Simulation summary

C₂₀H₂₀S₂ [No. 2] / PET-MAD-S 1.6+D3(BJ) (machine-learned potential) (remark: without LO-TO splitting) / highest zone-center phonon frequency: 3166 cm⁻¹
CdHg₃Se₃Te [No. 38] / r2SCAN-L / formation energy: -0.28 eV per atom
Pb₃CdSSe₃ [No. 44], +1% axial strain in the [100] direction / HSE06 hybrid DFT / calculated band gap: 1.39 eV
Al6N3PAs2 [P3m1] / PET-OMAD-S (machine-learned potential) / shear modulus (Hill average): 35.59 GPa / Young's modulus (Hill average): 95.86 GPa / elastic constant C11: 143.1 GPa / elastic constant C12: 75.77 GPa / elastic constant C13: 82.20 GPa / elastic constant C33: 179.8 GPa